Computed values

crystal  space group  system  method  result
Ag2GeS3TeZn  Cm  -  r²SCAN  minimum optical phonon frequency ω_min at the Γ point (imaginary modes negative) 44.02 1/cm
Au2O3SY2  Pm  -  GGA-PBEsol  effective mass of electrons 0.74 m_0
Au2InSb2Sn  R3m  -  HSE  formation enthalpy 0.0 eV atom⁻¹
CdMg2Sn2Te5  R3m  on the lattice of Mg2CdZn2Te5  r²SCAN  average nearest-neighbor distance 2.782 angstrom; Sn-site bond length averaged over the 4 nearest neighbours 2.985 angstrom